Simulation summary

crystal  case  theory  remark  distance between the film's outermost cation plane and the first electrode plane [Å]  interface-plane rumpling on the electrode side [Å]  Q_Bader/A of the electrode's nearer half [e/nm²]  ⟨q_Bader⟩ of the film's outermost N atoms [e]  z(outermost N) − z(outermost cations) in the film (z pointing outward) [Å]
a shorted capacitor of wurtzite Al0.67Sc0.33N (0001) between Pt(111) electrodes  8 cation planes thick, ordered alloy with zigzag chains of the rarer cation, fcc Pt strained to fit the film, abrupt single-domain model, with Al in place of the metal of the electrode's first plane at its top interface, polarized toward the top interface, at the interface that the polarization points away from  r2SCAN+rVV10  not checked against measurements; an electrode reconstructed  2.56  0.40  0.22  -1.83  0.49